First-principles data

InGaZnO4 in the amorphous state, Ga atom (bonded to 4 O; 2.92 Å from the defect) at interstitial H (charge +1; as a hydroxyl; nearest metals Ga at 2.3 Å, Ga at 2.4 Å, Zn at 2.6 Å, Zn at 2.6 Å and Ga at 2.9 Å); r2SCAN (remark: such values missed their lab check; a learned potential made the glass); C_Q(⁷¹Ga): 15.1 MHz; EFG asymmetry parameter η: 0.62